First-principles data

## AuSnAs, slab model of the (11-20) surface, approximately 8 Å thick, indexed in the ordered unit cell, with Hg on the outermost Au sites
HLE17 results
DOS near E_F (about ±0.2 eV): 0.392 states/eV per atom

## orthorhombic Hf5Ga (space group Cmmm)
PBEsol results
DOS near E_F (about ±0.2 eV): 1.008 states/eV per atom
shear modulus (VRH average): 44.18 GPa
VRH-averaged elastic modulus E: 117.4 GPa
ν (Hill average): 0.329
longitudinal wave velocity of the polycrystalline aggregate: 3.615 km s⁻¹
polycrystalline shear wave velocity: 1.826 km s⁻¹

## tetragonal TaPd2Cu(100) (space group I4/mmm), slab thickness = 3.8 Å
r2SCAN+SOC results
DOS near E_F (about ±0.2 eV): 1.178 states/eV per atom

## HfN (space group P63/mmc), (10-10) surface, 8.1 Å film
MS-B86bl results
remark: doubtful
DOS near E_F (about ±0.2 eV): 0.331 states/eV per atom

## L12 CrPt3(311) (space group Pm-3m), slab thickness = 3.5 Å
HSE06 results
DOS near E_F (about ±0.2 eV): 0.425 states/eV per atom
spin polarisation in the vicinity of the Fermi level: 35.25 %

## cubic WPd12(001) (space group Im-3), slab thickness = 7.3 Å
vdW-DF3-opt2 results
DOS near E_F (about ±0.2 eV): 1.163 states/eV per atom

## tetragonal Y2Pd2Au (space group P4/mbm)
LDA results
remark: doubtful
DOS near E_F (about ±0.2 eV): 0.549 states/eV per atom

## orthorhombic CaAuIn(100) (space group Pnma), slab thickness = 7.3 Å
HSE06 results
DOS near E_F (about ±0.2 eV): 0.482 states/eV per atom

## Ni3In (space group P63/mmc)
MS0 results
DOS near E_F (about ±0.2 eV): 0.548 states/eV per atom
spin polarisation in the vicinity of the Fermi level: -25.52 %
largest atomic spin magnetic moment: 0.521 Bohr magnetons

## tetragonal Sr2Pd2Ag(100) (space group P4/mbm), slab thickness = 14.8 Å
HSE06 results
DOS near E_F (about ±0.2 eV): 0.335 states/eV per atom

## rhombohedral Mg3Au2Ag2(11-20) (space group R-3m), slab thickness = 9.2 Å
LDA results
remark: doubtful
DOS near E_F (about ±0.2 eV): 0.309 states/eV per atom

## rhombohedral Au3Cu(11-20) (space group R-3m), slab thickness = 5.7 Å
LDA results
remark: doubtful
DOS near E_F (about ±0.2 eV): 0.292 states/eV per atom

## AuCu3-type YTl3 (space group Pm-3m), (111) surface, 8.1 Å film
r2SCAN results
remark: doubtful
DOS near E_F (about ±0.2 eV): 0.637 states/eV per atom

## monoclinic TiSnSSe3 (space group Cm), 2D form, 1-layer
optB88-vdW results
DOS near E_F (about ±0.2 eV): 0.236 states/eV per atom

## monoclinic Y2FeC2(001) (space group C2/m), slab thickness = 11.3 Å
r2SCAN results
DOS near E_F (about ±0.2 eV): 0.492 states/eV per atom
spin polarisation in the vicinity of the Fermi level: 4.49 %
largest atomic spin magnetic moment: 1.533 Bohr magnetons

## monoclinic BaAu4As2(100) (space group C2/m), slab thickness = 4.0 Å
r2SCAN results
DOS near E_F (about ±0.2 eV): 0.414 states/eV per atom

## tetragonal BaPt2Al2(100) (space group P4/nmm), slab thickness = 8.9 Å
HSE03+SOC results
remark: doubtful
DOS near E_F (about ±0.2 eV): 0.396 states/eV per atom

## orthorhombic Mg3WN3(001) (space group Cmcm), slab thickness = 11.1 Å
vdW-DF3-opt2 results
DOS near E_F (about ±0.2 eV): 0.196 states/eV per atom

## orthorhombic Zr3CoGe2(001) (space group Pnma), slab thickness = 5.2 Å
PBEsol results
DOS near E_F (about ±0.2 eV): 0.834 states/eV per atom

## monoclinic IrBiO4(001) (space group P21/c), slab thickness = 11.0 Å
PBEsol results
DOS near E_F (about ±0.2 eV): 0.586 states/eV per atom

## tetragonal V2Sn (space group I4/mmm)
LDA results
DOS near E_F (about ±0.2 eV): 0.704 states/eV per atom
avg. Fermi velocity v_F: 3.135 10⁵ m/s

## monoclinic MnPd10(001) (space group C2/m), slab thickness = 5.9 Å
PBEsol results
DOS near E_F (about ±0.2 eV): 1.595 states/eV per atom
spin polarisation in the vicinity of the Fermi level: 12.98 %
largest atomic spin magnetic moment: 3.759 Bohr magnetons

## tetragonal SmCuSb2(100) (space group P4/nmm), slab thickness = 4.3 Å
PBEsol+SOC results
DOS near E_F (about ±0.2 eV): 2.712 states/eV per atom
largest atomic spin magnetic moment: 5.471 Bohr magnetons
highest atom-resolved orbital moment m_L in absolute value: 1.986 Bohr magnetons

## trigonal SnTe2(0001) (space group P-3m1), slab thickness = 17.1 Å
PBEsol results
DOS near E_F (about ±0.2 eV): 0.567 states/eV per atom

## cubic MgRh2Si(110) (space group Fm-3m), slab thickness = 10.5 Å
r2SCAN results
remark: doubtful
DOS near E_F (about ±0.2 eV): 0.342 states/eV per atom

## tetragonal BaAg2GaSn (space group P4/nmm)
PBEsol results
DOS near E_F (about ±0.2 eV): 0.573 states/eV per atom

## tetragonal SrZnRhSn2(100) (space group P4/nmm), slab thickness = 9.1 Å
r2SCAN results
DOS near E_F (about ±0.2 eV): 0.514 states/eV per atom

## FePt4Zn (space group P4/mmm), (110) surface, 7.7 Å film
PBEsol results
DOS near E_F (about ±0.2 eV): 0.777 states/eV per atom
spin polarisation in the vicinity of the Fermi level: -16.96 %
largest atomic spin magnetic moment: 3.192 Bohr magnetons

## trigonal Nb3VN4 (space group P3m1)
r2SCAN+SOC results
DOS near E_F (about ±0.2 eV): 0.374 states/eV per atom

## orthorhombic MgPd2(001) (space group Pnma), slab thickness = 12.2 Å
HISS results
remark: doubtful
DOS near E_F (about ±0.2 eV): 0.235 states/eV per atom

## Ni4Zn (space group R-3m)
r2SCAN results
DOS near E_F (about ±0.2 eV): 1.046 states/eV per atom
spin polarisation in the vicinity of the Fermi level: -65.97 %
largest atomic spin magnetic moment: 0.769 Bohr magnetons

## VMnRuCo (space group F-43m), (110) surface, 8.2 Å film
optB86b-vdW results
remark: doubtful
DOS near E_F (about ±0.2 eV): 1.056 states/eV per atom
spin polarisation in the vicinity of the Fermi level: 11.82 %
largest atomic spin magnetic moment: 3.548 Bohr magnetons